DFT results

With r2SCAN+rVV10, we obtain for Cs3AsO3 [P213] an electrons per atom (filled shells, O 2p) of 5.2 and a band centre from the valence band top (filled shells, O 2p) of -2.12 eV.